Computed values

According to LDA, Al2Si2S3O3 [P1] (remark: doubtful: the cell and its end members may not have kept one structure) has a ΔE_mix vs. P-31m AlSiO3 and P-31m AlSiS3 of 96.52 meV/atom.